{"compound": "SiHMe3 adsorbed on bare α-Al2O3(0001)", "system": "coverage 0.73 per nm², intact", "method": "r²SCAN+rVV10", "remark": "at best metastable, as a reacted form is lower in r2SCAN+rVV10", "shortest H_ads–Al_surf bond distance [Å]": 1.79, "maximum change in Si–H bond length upon adsorption [Å]": 0.050, "maximum change in Si–C bond length upon adsorption [Å]": -0.019}